DFT results

* tetragonal NaAgF2 in P4/mmm: DFT-PBEsol minimum optical phonon frequency ω_min at the Γ point (imaginary modes negative) 77.85 cm⁻¹, mean electronic dielectric constant ε∞ 3.275, zero-frequency electronic refractive index (directional average) 1.810
* rhombohedral ordered Al0.5Ga0.5F3 in R-3, (0001) in-plane biaxial strain of +0.75%: DFT-PBE minimum optical phonon frequency ω_min at the Γ point (imaginary modes negative) 96.65 cm⁻¹, mean electronic dielectric constant ε∞ 2.095, zero-frequency electronic refractive index (directional average) 1.448, double refraction (ne − no) 0.002
* tetragonal ordered Ge0.25Si0.75 in P-4m2, lattice parameters set to SnSi3 values: PET-OMAD-S (machine-learned potential) minimum optical phonon frequency ω_min at the Γ point (imaginary modes negative) 133.7 cm⁻¹
* Hf2ZrTiS8 in P2/m, +3% uniaxial strain along [010]: PET-OMat-S+D3(BJ) (machine-learned potential) minimum optical phonon frequency ω_min at the Γ point (imaginary modes negative) -68.78 cm⁻¹
* monoclinic CuGaSiO4 in Cc: DFT-PBE minimum optical phonon frequency ω_min at the Γ point (imaginary modes negative) 83.65 cm⁻¹
* monoclinic ZrSnS4 in P2/m, -2% [001] uniaxial strain: PBE+D3(BJ) minimum optical phonon frequency ω_min at the Γ point (imaginary modes negative) 42.29 cm⁻¹
* trigonal Te in P3221, -3% uniaxial strain along [1-100]: PBE+D3(BJ) minimum optical phonon frequency ω_min at the Γ point (imaginary modes negative) 76.86 cm⁻¹
* cubic CaMgFeH6 in F-43m, (110) in-plane biaxial strain of -0.75%: DFT-PBEsol minimum optical phonon frequency ω_min at the Γ point (imaginary modes negative) 180.4 cm⁻¹
* NaNbS2 in P63/mmc, -1.5% biaxial strain in the (10-10) plane: PET-OMAD-S (machine-learned potential) minimum optical phonon frequency ω_min at the Γ point (imaginary modes negative) 56.34 cm⁻¹
* Sr2HfTiO6 in Amm2: DFT-PBE minimum optical phonon frequency ω_min at the Γ point (imaginary modes negative) 73.86 cm⁻¹
* AuIn8Sb in C222: SevenNet-l3i5 (machine-learned potential) minimum optical phonon frequency ω_min at the Γ point (imaginary modes negative) 22.18 cm⁻¹
* alpha′-Ag3In in Pm-3m: PBE+D3(BJ) minimum optical phonon frequency ω_min at the Γ point (imaginary modes negative) 100.6 cm⁻¹
* orthorhombic HfVSiGe in Pmm2: PET-OMAD-S (machine-learned potential) minimum optical phonon frequency ω_min at the Γ point (imaginary modes negative) 48.43 cm⁻¹
* trigonal ordered CaBr0.5I1.5 in P3m1, lattice parameters set to Pb2BrI3 values: PBE+D3(BJ) minimum optical phonon frequency ω_min at the Γ point (imaginary modes negative) 13.99 cm⁻¹, mean electronic dielectric constant ε∞ 3.504, zero-frequency electronic refractive index (directional average) 1.872, double refraction (ne − no) -0.111
* MgZnO2 in R-3m, -1.5% biaxial strain in the (0001) plane, other dimensions held: DFT (LDA) minimum optical phonon frequency ω_min at the Γ point (imaginary modes negative) 182.9 cm⁻¹
* trigonal TiSnS3Se in P3m1, (0001) in-plane biaxial strain of +2.4%: PBE+D3(BJ) minimum optical phonon frequency ω_min at the Γ point (imaginary modes negative) 31.57 cm⁻¹
* cubic ordered K0.5Na0.5ZnF3 in Fm-3m: PET-OMAD-S (machine-learned potential) minimum optical phonon frequency ω_min at the Γ point (imaginary modes negative) -101.5 cm⁻¹
* rhombohedral gallium oxide (Ga2O3) in R-3c, lattice parameters set to Sc2O3 values: DFT-PBE minimum optical phonon frequency ω_min at the Γ point (imaginary modes negative) 74.73 cm⁻¹
* CoPtNi2 in C2/m: MACE-MPA-0 (machine-learned potential) minimum optical phonon frequency ω_min at the Γ point (imaginary modes negative) 108.0 cm⁻¹
* trigonal HfSSe in P3m1, +4.5% [0001] uniaxial strain: DFT (LDA) minimum optical phonon frequency ω_min at the Γ point (imaginary modes negative) 106.3 cm⁻¹
* tetragonal silver indium molybdate (AgInMo2O8) in I-4: CHGNet 0.3.0 (machine-learned potential) minimum optical phonon frequency ω_min at the Γ point (imaginary modes negative) 53.54 cm⁻¹
* rutile titanium dioxide in P42/mnm, +1.2% [001] uniaxial strain: DFT-PBE minimum optical phonon frequency ω_min at the Γ point (imaginary modes negative) -121.8 cm⁻¹, mean electronic dielectric constant ε∞ 8.023, zero-frequency electronic refractive index (directional average) 2.833 [lab value: unstrained TiO2 (rutile, P42/mnm): electronic permittivity = 7.33 (low temperature), refractive index = 2.6 (single crystal, at 1000 nm)]
* hcp lanthanum in P63/mmc: DFT-r2SCAN minimum optical phonon frequency ω_min at the Γ point (imaginary modes negative) 36.55 cm⁻¹
* cubic potassium bismuthide: DFT-PBEsol minimum optical phonon frequency ω_min at the Γ point (imaginary modes negative) 55.28 cm⁻¹